{"formula": "MgB16N16", "sg": "P-6m2", "xc": "r²SCAN", "crystal density [g/cc]": 1.07, "E_compound − E_competing phases [meV/atom]": 67, "E_coh per atom [eV/atom]": 6.65}
{"formula": "Sr3(AsO4)2", "sg": "R-3m", "case": "(0001) surface", "xc": "r²SCAN", "surface energy [J m-2]": 0.7}
{"formula": "Cu₁₅Zn₂Ga₈Al₇Te₃₂", "sg": "P1", "case": "treated as non-magnetic", "xc": "HSEsol", "computed Eg [eV]": 1.6}
{"formula": "Zr₃HgPbB₄Bi", "sg": "P3m1", "xc": "r²SCAN", "total magnetic moment per atom [Bohr magnetons per atom]": 0.0}
{"formula": "nickel dioxide", "sg": "Pnma", "xc": "r²SCAN+rVV10", "ΔEf [eV/atom]": -0.9}
{"formula": "Al3O3(PO4)", "sg": "R3m", "xc": "r²SCAN, harmonic", "r2SCAN frequency of the lowest optical mode at Γ (negative values denote imaginary frequencies) [cm-1]": 85, "highest Γ-point phonon frequency without LO-TO splitting (r2SCAN) [cm-1]": 1193, "lowest phonon frequency at cell-doubling wave vectors from r2SCAN (negative values denote imaginary modes) [cm-1]": 99, "r2SCAN imaginary soft-mode frequency (most negative value, 0 if none) [cm-1]": 0, "highest frequency in the r²SCAN phonon dispersion [cm-1]": 1275, "average phonon frequency ⟨ω⟩ calculated with r2SCAN [cm-1]": 526}
{"formula": "CsC4Bi2Se", "sg": "P2/m", "xc": "r²SCAN", "mean atomic volume [Å3/atom]": 24}
{"formula": "CsRbTl2Te4", "sg": "I422", "xc": "r²SCAN+rVV10", "crystal density [g/cc]": 6.22, "E_compound − E_competing phases [meV/atom]": 11, "E_coh per atom [eV/atom]": 2.72}
{"formula": "V₃CP (130) surface", "sg": "Cmcm", "xc": "r²SCAN", "WF [eV]": 4.3}
{"formula": "Ga₄Al₅Sb₉ (332) surface", "sg": "I-4m2", "xc": "r²SCAN+rVV10", "surface energy [J m-2]": 0.7}
{"formula": "ScGe₄Te₂", "sg": "R-3m", "xc": "r²SCAN", "crystal density [g/cc]": 5.20, "E_compound − E_competing phases [meV/atom]": 45, "E_coh per atom [eV/atom]": 3.92, "D(EF) [per eV per atom]": 0.10}
{"formula": "BeGe₂O₅", "sg": "Pnnm", "xc": "r²SCAN", "B0 [GPa]": 174}
{"formula": "Na₂H₃IO₆", "sg": "R3", "xc": "HSE", "computed minimum vertical gap between the valence and conduction bands [eV]": 5.09}
{"formula": "Ba₅Nb₃O₁₃", "sg": "P-3", "xc": "r²SCAN", "mean atomic volume [Å3/atom]": 19}
{"formula": "Ti3Ta18Nb3Hg5Cd", "sg": "Cmm2", "xc": "r²SCAN", "ΔEf [eV/atom]": 0.0}
{"formula": "Zn₂(NH₂)F₃", "sg": "Pmmn", "xc": "HSE", "computed Eg [eV]": 5.1}